With optB88-vdW//r2SCAN+rVV10, we obtain for the reaction HfCp2Me2 → Hf(C5H5)2Me* + Me* (HfCp2Me2 = bis(cyclopentadienyl)dimethylhafnium) at a full inhibitor layer of butanal (bound by butanal → C4H7O* + ½ H2; 4.0 per nm²) on clean (110) facet of W (lateral cell area: 1.48 nm²) (remark: not checked against measurements; other bonds change too; the inhibitors move aside, over an unknown barrier; the top may be a constrained point on the way into the layer) an energy of the transition state with respect to the separated reactants of -0.37 eV and an increase in TS energy caused by the inhibitor, relative to the uninhibited surface, each at its best site of 1.19 eV.

Calculations on the reaction O-[C4H12NSi]* + Hf(NEtMe)4 → O-Hf(NEtMe)3* + [C4H12NSi]NEtMe (Hf(NEtMe)4 = tetrakis(ethylmethylamido)hafnium) at a full inhibitor layer of bis(dimethylamino)dimethylsilane (bound by SiMe2(NMe2)2 + H* → SiC4H12N* + C2H7N; 1.7 per nm²), less one molecule per cell, on amorphous HfO2 with 6.7 OH per nm² (1.19 nm² cell) with HSE06-D3(BJ)//r2SCAN+rVV10 (remark: not checked against measurements; from a constrained structure, not a true saddle; one patch of a glass that a learned potential made) yield an energy of the transition state with respect to the separated reactants of -0.29 eV.